DFT results

Ti(0001)-supported W5 cluster, most stable structure that is 3D or stands on the surface by PBEsol (remark: the program warned about an electronic state; the slab's magnetism may be an artefact) → closest W···W contact within the cluster 2.43 angstrom, nearest-neighbor distance to a surface Ti atom 2.43 angstrom, ms of the cluster (Hirshfeld, net) 0.0 μ_B, energy to detach the cluster from the support with its shape held frozen (positive if bound) 18.57 eV
W_3 on TiN(111) with the next N plane completely substituted by O, most favorable lying-down configuration by r2SCAN+rVV10 (remark: an idealized termination) → closest W···W contact within the cluster 2.31 angstrom, nearest-neighbor distance to a surface O atom 2.01 angstrom, total Bader charge of the cluster 1.76 e, ms of the cluster (Hirshfeld, net) 0.0 μ_B, energy to detach the cluster from the support with its shape held frozen (positive if bound) 5.48 eV
W_4 on clean tetragonal W2N(001) (β-Mo2N structure), most stable structure that is 3D or stands on the surface by PBEsol (remark: the surface is metastable, as it has a lower form) → closest W···W contact within the cluster 2.45 angstrom, nearest-neighbor distance to a surface N atom 2.05 angstrom, total Bader charge of the cluster 0.36 e, ms of the cluster (Hirshfeld, net) 0.0 μ_B, energy to detach the cluster from the support with its shape held frozen (positive if bound) 12.97 eV
a 3-atom W cluster on bare Ge(100), with buckled dimers (p(2×2)), lowest form found, including any reaction with the surface by r2SCAN+rVV10 (remark: may include a change of the surface itself; an atom lies within the surface; it reacts with the surface, and a lower structure may well be missing) → closest W···W contact within the cluster 2.37 angstrom, nearest-neighbor distance to a surface Ge atom 2.43 angstrom, total Bader charge of the cluster 1.20 e, ms of the cluster (Hirshfeld, net) 0.0 μ_B, energy to detach the cluster from the support with its shape held frozen (positive if bound) 12.87 eV
a 5-atom W cluster on bare α-MoO3(010), lowest flat-lying form by r2SCAN+rVV10 → closest W···W contact within the cluster 2.44 angstrom, nearest-neighbor distance to a surface O atom 1.85 angstrom, total Bader charge of the cluster 5.91 e, ms of the cluster (Hirshfeld, net) 0.0 μ_B, energy to detach the cluster from the support with its shape held frozen (positive if bound) 18.11 eV
cluster of 6 W atoms on the bare monoclinic HfO2(-111) surface, most favorable lying-down configuration by r2SCAN+rVV10 → closest W···W contact within the cluster 2.30 angstrom, nearest-neighbor distance to a surface O atom 1.97 angstrom, total Bader charge of the cluster 0.98 e, ms of the cluster (Hirshfeld, net) 1.7 μ_B, energy to detach the cluster from the support with its shape held frozen (positive if bound) 10.41 eV
2-atom W nucleus on low-cristobalite SiO2(101) covered with 4.9 Si-CH3 moieties per nm², most favorable lying-down configuration by r2SCAN+rVV10 → closest W···W contact within the cluster 2.11 angstrom, nearest-neighbor distance to a surface H atom 2.40 angstrom, total Bader charge of the cluster 0.12 e, ms of the cluster (Hirshfeld, net) 0.1 μ_B, energy to detach the cluster from the support with its shape held frozen (positive if bound) 0.61 eV
W_5 on β-Si3N4(10-10) (4.5 NH2 nm⁻² and 4.5 NH nm⁻²), most stable structure that is 3D or stands on the surface by r2SCAN+rVV10 → closest W···W contact within the cluster 2.32 angstrom, nearest-neighbor distance to a surface N atom 2.28 angstrom, total Bader charge of the cluster 0.14 e, ms of the cluster (Hirshfeld, net) 0.1 μ_B, energy to detach the cluster from the support with its shape held frozen (positive if bound) 5.10 eV
a 6-atom W cluster on bare cubic TaN(100), distorted, lowest heaped or upright form by PBEsol (remark: a soft, vacancy-free slab, unlike the real crystal) → closest W···W contact within the cluster 2.33 angstrom, nearest-neighbor distance to a surface N atom 2.05 angstrom, total Bader charge of the cluster 0.39 e, ms of the cluster (Hirshfeld, net) 0.0 μ_B, energy to detach the cluster from the support with its shape held frozen (positive if bound) 14.03 eV
a 4-atom W cluster on bare wurtzite ZnO(10-10), lowest flat-lying form by r2SCAN+rVV10 → closest W···W contact within the cluster 2.28 angstrom, nearest-neighbor distance to a surface O atom 2.02 angstrom, total Bader charge of the cluster 1.64 e, ms of the cluster (Hirshfeld, net) 0.0 μ_B, energy to detach the cluster from the support with its shape held frozen (positive if bound) 7.97 eV
a 5-atom W cluster on Ag(111), lowest flat-lying form by r2SCAN+rVV10 → closest W···W contact within the cluster 2.30 angstrom, nearest-neighbor distance to a surface Ag atom 2.77 angstrom, total Bader charge of the cluster 0.97 e, ms of the cluster (Hirshfeld, net) 0.2 μ_B, energy to detach the cluster from the support with its shape held frozen (positive if bound) 9.04 eV
6-atom W cluster on single-layer hexagonal BN, most favorable lying-down configuration by r2SCAN+rVV10 → closest W···W contact within the cluster 2.27 angstrom, nearest-neighbor distance to a surface N atom 2.18 angstrom, total Bader charge of the cluster 1.19 e, ms of the cluster (Hirshfeld, net) 1.7 μ_B, energy to detach the cluster from the support with its shape held frozen (positive if bound) 3.08 eV